Calculated properties

Sn6PdCo [R-3], at the lattice parameters of CoCuSn6
functional: rev-vdW-DF2
DOS near EF (about ±0.2 eV): 0.619 states/eV per atom

MnRuP [P-62m]
functional: HSE12s
remark: not the ground state
DOS near EF (about ±0.2 eV): 0.216 states/eV per atom
spin polarization around the Fermi energy: 12.00 %
maximum site-projected spin moment: 4.323 μ_B

Y2Ga2Ti2N [I4/mmm]
functional: GGA-PBEsol
DOS near EF (about ±0.2 eV): 0.950 states/eV per atom

PdWNb6 [I4/mmm]
functional: HISS
DOS near EF (about ±0.2 eV): 0.537 states/eV per atom
G_Hill: 72.82 GPa
polycrystalline Young's modulus (Hill): 196.2 GPa
elastic tensor component C11: 321.3 GPa
elastic tensor component C12: 171.6 GPa
elastic tensor component C13: 163.2 GPa

Cr3Ge [Fm-3m], under biaxial strain of -1% in the (111) plane
functional: TASK
DOS near EF (about ±0.2 eV): 0.683 states/eV per atom
mean magnitude of the group velocity on the Fermi surface: 2.964 10⁵ m/s
spin polarization around the Fermi energy: -21.92 %
maximum site-projected spin moment: 3.187 μ_B

FeZrH [Pmma]
functional: GGA-PBEsol
DOS near EF (about ±0.2 eV): 0.466 states/eV per atom
spin polarization around the Fermi energy: 39.72 %
maximum site-projected spin moment: 1.177 μ_B
magneto-crystalline anisotropy energy per atom (positive values indicate an easy axis): -0.014 meV atom⁻¹
magnetocrystalline anisotropy energy density (positive for an easy axis): -0.200 MJ/m³
orbital moment of the most magnetic element: 0.032 μ_B

Zr2Nb2CN3 [R-3m]
functional: LAK
DOS near EF (about ±0.2 eV): 0.347 states/eV per atom

Cu3Ta [Fm-3m]
functional: GGA-PBEsol
DOS near EF (about ±0.2 eV): 0.362 states/eV per atom
mean magnitude of the group velocity on the Fermi surface: 4.496 10⁵ m/s
G_Hill: 51.94 GPa
polycrystalline Young's modulus (Hill): 143.1 GPa
polycrystalline Poisson's ratio ν (Hill average): 0.378

WTaC2 [Imm2], at the lattice parameters of TaWN2
functional: HISS
DOS near EF (about ±0.2 eV): 0.508 states/eV per atom

RuPt4NiSi4 [Amm2]
functional: N12
DOS near EF (about ±0.2 eV): 0.478 states/eV per atom

Cu2Se3 [Cmcm], ε_biax = +2.4% in the (010) plane, all other strains zero
functional: rev-vdW-DF2
DOS near EF (about ±0.2 eV): 0.509 states/eV per atom
total energy per atom referenced to zero strain: 4.393 meV atom⁻¹
mean biaxial stress (tension positive): 1.879 GPa

Pr2O2Te [P-3m1]
functional: r²SCAN+SOC
DOS near EF (about ±0.2 eV): 1.204 states/eV per atom
maximum site-projected spin moment: 1.868 μ_B
maximum absolute local orbital moment: 0.352 μ_B

PtNiMo2 [Pmm2], at 4 GPa
functional: TM
DOS near EF (about ±0.2 eV): 0.792 states/eV per atom
mean magnitude of the group velocity on the Fermi surface: 3.359 10⁵ m/s

Al5Cu3NiCo [P4mm]
functional: rev-vdW-DF2
DOS near EF (about ±0.2 eV): 0.272 states/eV per atom
spin polarization around the Fermi energy: -11.02 %
maximum site-projected spin moment: 0.542 μ_B

PtYPO [P4/nmm]
functional: r²SCAN
DOS near EF (about ±0.2 eV): 0.328 states/eV per atom

Co4MnTi [F-43m]
functional: AM05
DOS near EF (about ±0.2 eV): 1.190 states/eV per atom
spin polarization around the Fermi energy: -38.72 %
maximum site-projected spin moment: 3.175 μ_B

NiRhCo6 [Pmm2]
functional: MGGAC
DOS near EF (about ±0.2 eV): 0.781 states/eV per atom
spin polarization around the Fermi energy: -59.12 %
maximum site-projected spin moment: 1.952 μ_B

PbRhSrBa [R3m], at the lattice parameters of BaSrRhGe
functional: GGA-PBEsol
DOS near EF (about ±0.2 eV): 0.804 states/eV per atom
mean magnitude of the group velocity on the Fermi surface: 2.625 10⁵ m/s

Mg3Pt3Cu2 [Immm]
functional: GGA-PBEsol
DOS near EF (about ±0.2 eV): 0.399 states/eV per atom

CdGeSe [P3m1]
functional: mBEEF
DOS near EF (about ±0.2 eV): 0.308 states/eV per atom
mean magnitude of the group velocity on the Fermi surface: 6.785 10⁵ m/s

AgCoRu6 [Pm-3]
functional: GAM
DOS near EF (about ±0.2 eV): 1.476 states/eV per atom
spin polarization around the Fermi energy: 2.54 %
maximum site-projected spin moment: 1.977 μ_B

Ir2Te [P63/mmc]
functional: LDA
DOS near EF (about ±0.2 eV): 1.011 states/eV per atom

SrAu2B2 [Fddd]
functional: GGA-PBEsol
DOS near EF (about ±0.2 eV): 0.389 states/eV per atom

AuRhTa [I4mm]
functional: r²SCAN
DOS near EF (about ±0.2 eV): 0.535 states/eV per atom
mean magnitude of the group velocity on the Fermi surface: 3.886 10⁵ m/s

Zn3Cr [I4/mmm]
functional: GGA-PBEsol
DOS near EF (about ±0.2 eV): 0.462 states/eV per atom
spin polarization around the Fermi energy: -9.33 %
G_Hill: 60.97 GPa
polycrystalline Young's modulus (Hill): 153.7 GPa
elastic tensor component C11: 165.0 GPa
elastic tensor component C12: 75.82 GPa

Fe5Ta4Ge [P4/mmm]
functional: LDA
DOS near EF (about ±0.2 eV): 0.793 states/eV per atom
spin polarization around the Fermi energy: 61.14 %
maximum site-projected spin moment: 1.048 μ_B

GaZr2B [R-3m], under biaxial strain of +0.5% in the (11-20) plane
functional: r²SCAN
DOS near EF (about ±0.2 eV): 0.440 states/eV per atom
mean magnitude of the group velocity on the Fermi surface: 4.911 10⁵ m/s
total energy per atom referenced to zero strain: 0.577 meV atom⁻¹
mean biaxial stress (tension positive): 1.071 GPa

GaInTi4C2 [R-3m]
functional: GGA-PBEsol
DOS near EF (about ±0.2 eV): 0.350 states/eV per atom
G_Hill: 98.89 GPa
polycrystalline Young's modulus (Hill): 240.8 GPa
elastic tensor component C11: 311.2 GPa
elastic tensor component C12: 71.50 GPa
elastic tensor component C13: 63.35 GPa

NiLaGe [P63/mmc]
functional: r²SCAN
DOS near EF (about ±0.2 eV): 1.010 states/eV per atom

PtFe3Mn [I4mm]
functional: r²SCAN
DOS near EF (about ±0.2 eV): 0.482 states/eV per atom
spin polarization around the Fermi energy: -44.77 %
maximum site-projected spin moment: 3.713 μ_B

Pd5Ti3 [P4/mmm]
functional: r²SCAN
DOS near EF (about ±0.2 eV): 0.618 states/eV per atom
G_Hill: 47.80 GPa
polycrystalline Young's modulus (Hill): 131.6 GPa
elastic tensor component C11: 210.1 GPa
elastic tensor component C12: 186.4 GPa
elastic tensor component C13: 133.2 GPa

Zn5SSe3Te [R3m]
functional: r²SCAN
DOS near EF (about ±0.2 eV): 0.148 states/eV per atom